With r2SCAN+rVV10, we obtain for TlTaO3 (space group Pm-3m) a total magnetic moment per atom of 0.00 Bohr magnetons per atom.
Calculations on SrCu2GeSe4 (space group I-42m) with r2SCANh yield an enthalpy of formation of -0.82 eV/atom.
With r2SCAN, we obtain for the Nb5WOs2 (10-11) surface (space group P3_121) a surface formation energy of 2.94 J/m^2.
With r2SCAN, we obtain for Sr11GdBi11Cu12MgS36 (space group Pm) (remark: the magnetic order is undecided) a total magnetic moment per atom of 0.10 Bohr magnetons per atom.